Calculated properties

the aqueous [CrO(O₂)₂(OH)]⁻ ion (roughly pentagonal pyramidal, singlet, ligand bound by 4 O; ligand, in any protonation state: peroxide) was studied in B3LYP-D4/C-PCM with 12 explicit outer waters, where its average Cr–O(ligand) bond length equals 1.840 Å, its d_avg(Cr=O) equals 1.544 Å, its mean Cr–O(hydroxo) distance equals 1.863 Å, its total number of HBs donated to the outer solvating waters equals 1 and its number of solute–outer water hydrogen bonds with the solute as acceptor equals 4.
Within B3LYP-D4/C-PCM with 12 explicit outer waters, aqueous [CrO2(O2)(H2O)] (roughly trigonal bipyramidal, singlet, ligand bound by 2 O; ligand, in any protonation state: peroxide) is found to have an average Cr–O(ligand) bond length of 1.833 Å, a d_avg(Cr=O) of 1.574 Å, an average chromium–water bond length of 1.912 Å, a total number of HBs donated to the outer solvating waters of 2 and a number of solute–outer water hydrogen bonds with the solute as acceptor of 4.